* monoclinic HfO2 (space group P21/c), interstitial F, net spin 1 μB at charge 0 and 0 μB at charge -1, in a metastable form at charge -1: HISS (remark: such barriers missed their lab check, and real ones can be far lower) electron capture barrier Eb (classical, CCD, initial charge state q = 0) 0.63 eV, Marcus electron-capture barrier, q = 0 0.84 eV
* Si-I, H-C pair (Hᵢ–Cᵢ), net spin 1 μB at charge 0 and 0 μB at charge -1: HISS (remark: such barriers missed their lab check, and real ones can be far lower) electron capture barrier Eb (classical, CCD, initial charge state q = 0) 0.05 eV, Marcus electron-capture barrier, q = 0 0.05 eV, non-radiative hole-capture barrier by Marcus theory, starting from charge state -1 1.53 eV
* α-quartz SiO2 (space group P3221), As on Si's site, net spin 1 μB at charge 0 and 0 μB at charge -1: HISS (remark: one charge is never the lowest (negative U); such barriers missed their lab check, and real ones can be far lower) electron capture barrier Eb (classical, CCD, initial charge state q = 0) 0.43 eV, Marcus electron-capture barrier, q = 0 0.57 eV, non-radiative hole-capture barrier by Marcus theory, starting from charge state -1 1.40 eV
* β-Si₃N₄, Rh interstitial (Rhᵢ), net spin 1 μB at charge +2 and 2 μB at charge +1: DFT (r2SCAN) (remark: such barriers missed their lab check, and real ones can be far lower) hole capture barrier Eb (classical, CCD, initial charge state q = +1) 0.17 eV